Computed values

Calculations on a (001) slab of CuAu$_{5}$In (space group P2$_{1}$/m, #11) with r2SCAN yield a specific surface energy of 0.8 J m-2.
With r2SCAN, we obtain for a (100) slab of Cu$_{3}$MnS$_{4}$ (space group P-43m, #215) a specific surface energy of 0.5 J m-2.